DFT-r2SCAN predicts that MgIrPdZn (space group F-43m, cubic) has a colour CIELAB (L*) of 81, a colour CIELAB (a*) of 1, a colour CIELAB (b*) of 2 and a colour CIELAB (C*) of 2. DFT-r2SCAN gives Mg3Ru2IrSn3 (space group P-62m) a colour CIELAB (L*) of 73, a colour CIELAB (a*) of 3, a colour CIELAB (b*) of 10 and a colour CIELAB (C*) of 11. DFT-r2SCAN gives Ta2Nb3In (space group P4/mmm) a colour CIELAB (L*) of 80, a colour CIELAB (a*) of 1, a colour CIELAB (b*) of 2 and a colour CIELAB (C*) of 2. r2SCAN+rVV10 predicts that La8As3PS4 (space group R-3m, rhombohedral) has a colour CIELAB (L*) of 55, a colour CIELAB (a*) of -9, a colour CIELAB (b*) of -8 and a colour CIELAB (C*) of 12. DFT-r2SCAN predicts that MgAgSn (space group I4/mmm, tetragonal) has a colour CIELAB (L*) of 93, a colour CIELAB (a*) of 3, a colour CIELAB (b*) of 3 and a colour CIELAB (C*) of 5. DFT-r2SCAN gives PdP3 (space group Im-3, cubic) a colour CIELAB (L*) of 79, a colour CIELAB (a*) of -4, a colour CIELAB (b*) of 4 and a colour CIELAB (C*) of 6. DFT-r2SCAN gives YPt3Sb (space group I4mm, tetragonal) a colour CIELAB (L*) of 77, a colour CIELAB (a*) of -1, a colour CIELAB (b*) of 0.00 and a colour CIELAB (C*) of 1. DFT-r2SCAN gives Sr2Pd3Ga (space group P6_3/mmc, hexagonal) a colour CIELAB (L*) of 75, a colour CIELAB (a*) of 7, a colour CIELAB (b*) of -1 and a colour CIELAB (C*) of 7. DFT-r2SCAN gives Mo5B3 (space group I4/mcm) a colour CIELAB (L*) of 78, a colour CIELAB (a*) of 3, a colour CIELAB (b*) of 7 and a colour CIELAB (C*) of 8. DFT-r2SCAN gives Mg5Pd6In (space group Immm, orthorhombic) a colour CIELAB (L*) of 83, a colour CIELAB (a*) of 2, a colour CIELAB (b*) of 14 and a colour CIELAB (C*) of 14. DFT-r2SCAN predicts that Ca2CoRu3B4 (space group P-4m2, tetragonal) has a colour CIELAB (L*) of 66, a colour CIELAB (a*) of 4, a colour CIELAB (b*) of 2 and a colour CIELAB (C*) of 4. DFT-r2SCAN gives YMg6Ag2 (space group P4/mmm, tetragonal) a colour CIELAB (L*) of 92, a colour CIELAB (a*) of -1, a colour CIELAB (b*) of -2 and a colour CIELAB (C*) of 3. DFT-r2SCAN predicts that Li4CaIn8 (space group I4/mmm, tetragonal) has a colour CIELAB (L*) of 88, a colour CIELAB (a*) of 2, a colour CIELAB (b*) of -1 and a colour CIELAB (C*) of 2. DFT-r2SCAN predicts that MgTi5Mn4 (space group P4/mmm, tetragonal) has a colour CIELAB (L*) of 78, a colour CIELAB (a*) of -1, a colour CIELAB (b*) of 1 and a colour CIELAB (C*) of 1. DFT-r2SCAN gives V2PdGa (space group P4/mmm, tetragonal) a colour CIELAB (L*) of 77, a colour CIELAB (a*) of -2, a colour CIELAB (b*) of -1 and a colour CIELAB (C*) of 2. r2SCAN+rVV10 gives Nd2Bi (space group I4/mmm, tetragonal) a colour CIELAB (L*) of 71, a colour CIELAB (a*) of -4, a colour CIELAB (b*) of 1 and a colour CIELAB (C*) of 4. DFT-r2SCAN predicts that MgCu2Au6 (space group C2/m, monoclinic) has a colour CIELAB (L*) of 84, a colour CIELAB (a*) of 8, a colour CIELAB (b*) of 13 and a colour CIELAB (C*) of 16. DFT-r2SCAN predicts that Sc5AuAl4 (space group P4/mmm, tetragonal) has a colour CIELAB (L*) of 80, a colour CIELAB (a*) of 0.00, a colour CIELAB (b*) of 3 and a colour CIELAB (C*) of 3. DFT-r2SCAN gives MgRh2Bi (space group I4/mmm, tetragonal) a colour CIELAB (L*) of 78, a colour CIELAB (a*) of 4, a colour CIELAB (b*) of -1 and a colour CIELAB (C*) of 4. r2SCAN+rVV10 gives K8SrTe6 (space group I-42m, tetragonal) a colour CIELAB (L*) of 39, a colour CIELAB (a*) of 3, a colour CIELAB (b*) of -9 and a colour CIELAB (C*) of 9. DFT-r2SCAN predicts that MnIrAl2 (space group I4/mmm, tetragonal) has a colour CIELAB (L*) of 78, a colour CIELAB (a*) of -5, a colour CIELAB (b*) of 6 and a colour CIELAB (C*) of 8. DFT-r2SCAN predicts that Ni3GeS (space group Pmc2_1, orthorhombic) has a colour CIELAB (L*) of 78, a colour CIELAB (a*) of -2, a colour CIELAB (b*) of 2 and a colour CIELAB (C*) of 2. DFT-r2SCAN predicts that MgHfNiIr (space group F-43m, cubic) has a colour CIELAB (L*) of 68, a colour CIELAB (a*) of 5, a colour CIELAB (b*) of 0.00 and a colour CIELAB (C*) of 5. DFT-r2SCAN gives Pt2Au7 (space group P-62m, hexagonal) a colour CIELAB (L*) of 82, a colour CIELAB (a*) of 0.00, a colour CIELAB (b*) of 6 and a colour CIELAB (C*) of 6. DFT-r2SCAN gives La4Ga3 (space group R-3, rhombohedral) a colour CIELAB (L*) of 83, a colour CIELAB (a*) of -2, a colour CIELAB (b*) of 1 and a colour CIELAB (C*) of 2. DFT-r2SCAN predicts that NbRhP (space group P-62m, hexagonal) has a colour CIELAB (L*) of 76, a colour CIELAB (a*) of 5, a colour CIELAB (b*) of 3 and a colour CIELAB (C*) of 6. DFT-r2SCAN gives Yb3Ag2Al7 (space group R-3m, rhombohedral) a colour CIELAB (L*) of 81, a colour CIELAB (a*) of 0.00, a colour CIELAB (b*) of -1 and a colour CIELAB (C*) of 1. DFT-r2SCAN predicts that Ta3ZnC2 (space group P6_3/mmc, hexagonal) has a colour CIELAB (L*) of 80, a colour CIELAB (a*) of -2, a colour CIELAB (b*) of 7 and a colour CIELAB (C*) of 7. DFT-r2SCAN gives Y2BiTeO8 (space group Cmmm, orthorhombic) a colour CIELAB (L*) of 42, a colour CIELAB (a*) of -6, a colour CIELAB (b*) of -1 and a colour CIELAB (C*) of 6. r2SCAN+rVV10 predicts that W3MoTe2Se2S4 (space group P3m1, trigonal) has a colour CIELAB (L*) of 70, a colour CIELAB (a*) of 0.00, a colour CIELAB (b*) of -4 and a colour CIELAB (C*) of 4. DFT-r2SCAN predicts that CaAuGa3 (space group I4mm) has a colour CIELAB (L*) of 83, a colour CIELAB (a*) of -2, a colour CIELAB (b*) of 5 and a colour CIELAB (C*) of 5. DFT-r2SCAN gives La2Au5Si3 (space group Ibam, orthorhombic) a colour CIELAB (L*) of 76, a colour CIELAB (a*) of -2, a colour CIELAB (b*) of 6 and a colour CIELAB (C*) of 7.